DFT results

Compound & Symmetry & System & Functional & Result \\
\hline
gaseous Co(SiHCl2)(tmeda)Cl & - & tmeda: tetramethylethylenediamine & ωB97M-V//ωB97X-D3(BJ) & GS spin multiplicity 4 \\
TiO2 & I41/amd, tetragonal & anatase structure, in shear on (011) along [100], other stresses relaxed & r2SCAN meta-GGA & initial shear modulus 63 GPa \\